DFT results

The bromine interstitial in cubic PtAl₂ (platinum dialuminide) (Fm3̄m, #225) (Br_Pt plus the kicked-out Pt atom, p_HBr = p_H₂ = 1 bar, competing compounds not considered) was studied in r²SCAN (remark: not checked against measurements; the lowest interstitial has a host atom off its site, which may take a high barrier to reach; in the undisturbed crystal it would dissolve less, bind to vacancies much more strongly and perhaps move faster), where its base-10 logarithm of the solid solubility of bromine at 100 °C in atoms per matrix atom equals -26.7, its base-10 logarithm of the solid solubility of bromine at 400 °C in atoms per matrix atom equals -16.6 and its base-10 logarithm of the solid solubility of bromine at 800 °C in atoms per matrix atom equals -11.9.